Calculated properties

When AuSnAs [C2] is calculated with MACE-MPA-0 (machine-learned potential), the min. optical phonon freq. at Γ (imag. as negative) is 46.97 cm⁻¹.

We ran HSE on the (010) facet of LuSeO3F [P21/m, #11] (10.3 Å film) and found that its electron affinity χ is 2.3 eV.

When Nb2MnSi2 [P4/mbm] is calculated with r²SCAN (remark: not the ground state), the enthalpy of formation is -0.6 eV atom⁻¹.

We ran TASK on the (0001) facet of Ni2Sn3 [P63/mmc, #194] (18.5 Å film) and found that its E_vac − E_F is 3.8 eV.

We ran PET-OMAD-S (machine-learned potential) on a neutral vacancy on the Sn sublattice (V(Sn)) (site 2 of 5) in Sn5Ge3Si4 [Pm, #6] (24-atom cell, from the pure elements) and found that its formation energy E_f is 1.5 eV.

We ran mBJ on GeSSe [Pccm, #49] and found that its hole conductivity effective mass (directional harmonic mean) is 2.289 m_e.

When Ti2WGe2 [P4/mbm, #127] is calculated with GGA-PBEsol, the average volume per atom is 15 Å^3/atom.

When a neutral Sc-on-Hf antisite in ScHf6N8 [Fm-3m] (30-atom cell) is calculated with HSE, the electronic DOS in a window of about ±0.4 eV centered on the Fermi energy is 0.124 states/eV per atom.

We ran HSE on Lu incorporated on the Y sublattice (Lu(Y)) in Y3AuAl3Ge2 [P31m, #157] (1 in 9) and found that its electronic DOS in a window of about ±0.4 eV centered on the Fermi energy is 0.352 states/eV per atom.

When a neutral vacancy on the Pd sublattice (V(Pd)) in Ti6PdAu [Pm-3, #200] (32-atom cell, from the pure elements) is calculated with r²SCAN+SOC (remark: doubtful: it includes the strain energy of another functional's geometry), the formation energy E_f is 4.2 eV.

We ran GGA-PBEsol on the (10-10) facet of Ba2MgAu6Al [R-3m, #166] (7.9 Å film) and found that its E_vac − E_F is 3.8 eV.

When Ca3PBr3 [Pm-3m, #221] is calculated with vdW-DF2, the longitudinal acoustic velocity (polycrystalline average) is 4.728 km s⁻¹, the polycrystalline transverse sound velocity is 2.791 km s⁻¹ and the Debye temperature from elastic constants is 294.6 K.